* WSSe (Cm): r2SCAN+D3(BJ) V/N 19 Å^3/atom